| Compound | Theory | net magnetization [μ_B/atom] |
|---|---|---|
| CsCl-type ScCu | r²SCAN | 0.00 |